Computed values

Within DFT (PBE), GeSi3 [P3m1] is found to have a theoretical energy gap of 0.4 eV.
the (110) ordered Sc$_{0.8}$Ga$_{0.2}$N surface [C2/m, no. 12] (11.9-Å-thick slab) was studied in DFT (PBEsol), where its VBM depth below vacuum equals 3.6 eV.
Experimentally, InGaP2 (phase not stated) has a band gap of 1.8 eV. Within DFT (PBEsol), CuAu-ordered InGaP2 [P-4m2] is found to have a theoretical width of the largest electronic gap close to E$_{F}$ of 0.903 eV and a theoretical energy gap between occupied and unoccupied states of 0.903 eV.
A Ga-for-In substitution ($\mathrm{Ga_{In}}$) in ordered Zn$_{0.5}$Cd$_{0.5}$In$_{2}$O$_{4}$ [I-4m2, no. 119] (substitution level 1/8) was studied in DFT (r2SCAN), where its theoretical width of the largest electronic gap close to E$_{F}$ equals 1.702 eV and its theoretical energy gap between occupied and unoccupied states equals 1.702 eV.
Within DFT (LDA), an Al-for-Cd substitution ($\mathrm{Al_{Cd}}$) in ordered Cd$_{0.5}$Hg$_{0.5}$S [R3m, no. 160] (substitution level 1/7) is found to have a ΔE$_{sub}$ of -0.7 eV.
the (001) diamond cubic Si surface (hydrogen-terminated film, 6.8 Å thick) was studied in WC, where its E$_{vac}$ − E$_{CBM}$ equals 3.7 eV.
As measured, Al (Fm-3m) has a mean surface energy of 0.98 J/m² (solid-vapor surface). Within DFT (r2SCAN), the (001) fcc Al surface (16.1-Å-thick slab) is found to have a surface energy of 1.1 J m-2.
CrZn$_{2}$Te$_{3}$ [Imm2, no. 44] was studied in DFT (PBE), where its electronic density of states near the Fermi level (within about 0.2 eV) equals 0.422 states/eV per atom, its spin polarization P close to the Fermi level equals 100 % and its highest spin magnetic moment among all atomic sites equals 3.628 μB.
MnFe$_{2}$Ni$_{9}$ [P4/mmm, no. 123] was studied in PET-OMat-S (machine-learned potential), where its C44 equals 134.0 GPa and its isotropic Poisson ratio (VRH) equals 0.264.
LaLu$_{2}$YO$_{6}$ [Pm, no. 6] was studied in DFT (PBEsol), where its G$_{H}$ equals 44.61 GPa, its Hill Young's modulus E$_{H}$ equals 121.3 GPa, its highest phonon frequency at q = 0 for the cell used in the calculation equals 592.7 1/cm, its formation energy referenced to the Pm phases of La$_{3}$YO$_{6}$ and Lu$_{3}$YO$_{6}$ equals 18.63 meV per atom, its isotropic Poisson ratio (VRH) equals 0.359 and its longitudinal sound velocity v$_{l}$ (polycrystalline) equals 4.972 km/s.
Within DFT (r2SCAN), ordered In$_{1.5}$Al$_{0.5}$BSb$_{3}$ [P2, no. 3] is found to have a unit-cell parameter a of 5.993 Å, a cell parameter along the b axis of 6.204 Å and a c-axis lattice parameter of 9.470 Å.
Within DFT (PBE), Hg2PBr [R3m] is found to have a mean atomic volume of 32 Å^3/atom.